crystal  symmetry  system  theory  remark  result
cubic F6PdTl2  Fm-3m  [110] axis strained uniaxially by -0.75%  LDA  -  energy relative to the unstrained cell 0.073 meV/atom; uniaxial stress, positive in tension -0.193 GPa
CdHg2ZnTeS3  Amm2  -  r2SCAN  -  lowest optical phonon at the zone centre (negative if imaginary) 21.28 cm⁻¹
trigonal Cd5MgSe4Te2  P31m  -  r2SCAN  -  electron effective mass 0.13 electron masses
orthorhombic ordered Cs0.25K0.75Cl  Cmmm  biaxially strained by +4.5% in the (010) plane, cell otherwise fixed  M11  -  theoretical smallest direct gap 10.27 eV
Hg3Sb2AsP3  P31m  -  r2SCAN+rVV10+SOC  -  density of states within about 0.4 eV of the Fermi level 0.170 states/eV per atom
rhombohedral CsNbO3  R3m  with the lattice vectors of TlNbO3  r2SCAN  -  lowest optical phonon at the zone centre (negative if imaginary) 176.8 cm⁻¹
chalcopyrite AgAlSe2  I-42d  +2% uniaxial strain along [100], other dimensions held  r2SCAN  -  static dielectric constant 8.7
monoclinic MgPbSSe  C2/m  -  PBEsol  -  volume 22.9 Å³ per atom
rhombohedral Bi2CrInO6  R3  -  PBEsol  -  electron effective mass 0.75 electron masses
tetragonal IrRh  P4/mmm  -  HSE06  -  theoretical band gap 0.00 eV
monoclinic ordered In0.25Ga0.25Al0.5P0.5Sb0.5  P2  (001) in-plane biaxial strain of +1.2%  PET-OMat-S (machine-learned potential)  -  volume 26.9 Å³ per atom
cubic GaIr7  Fm-3m  -  PBEsol  -  lowest optical phonon at the zone centre (negative if imaginary) 78.26 cm⁻¹
trigonal HfTe6Ti2  P-31m  (0001) in-plane biaxial strain of -2%  r2SCAN+D3(BJ)  -  strain normal to the (0001) plane 1.689 %
cubic AgCa2In  Fm-3m  -  PBEsol  -  density of states within about 0.2 eV of the Fermi level 0.644 states/eV per atom; mean Fermi velocity 6.606 10⁵ m/s; shear modulus (Hill average) 19.11 GPa; Young's modulus (Hill average) 49.62 GPa; elastic constant C11 51.63 GPa; elastic constant C12 35.64 GPa
Ti3AlC  Pm-3m  +1.2% biaxial strain in the (001) plane  r2SCAN  without LO-TO splitting  highest zone-center phonon 704 cm⁻¹
monoclinic As2CaOS3  Cm  -  PBEsol  -  hole mass (harmonic mean over directions) 1.237 m_e
rhombohedral AlB2FeO6  R-3  -  HSE06  not the ground state; without LO-TO splitting  highest zone-center phonon 1269 cm⁻¹
tetragonal ordered GaAs0.8Sb0.2  I-4m2  -  r2SCAN+D3(BJ)-ATM  -  volume 23.6 Å³ per atom
orthorhombic N  C222_1  under 3 GPa  rVV10  doubtful: two programs disagree under rVV10  lowest optical phonon at the zone centre (negative if imaginary) 60.91 cm⁻¹
cubic CdO2  Pa-3  -3.6% biaxial strain in the (110) plane, other dimensions held  PBEsol  -  lowest optical phonon at the zone centre (negative if imaginary) 64.44 cm⁻¹; mean electronic relative permittivity 4.452; long-wavelength refractive index (mean over directions) 2.110
monoclinic ClCsO2Rb  Cm  -  r2SCAN  -  volume 29.4 Å³ per atom
PdInSb  P3m1  -  OFR2  -  volume 21.9 Å³ per atom
tetragonal Co2MgMn  P4/mmm  biaxially strained by -2.25% in the (001) plane, cell otherwise fixed  HSE03  doubtful: it relaxed to a cell whose proportions differ from the given one's by over 8%; without LO-TO splitting  highest zone-center phonon 266 cm⁻¹
MoRh  Cmmm  -  HSEsol  -  volume 14.0 Å³ per atom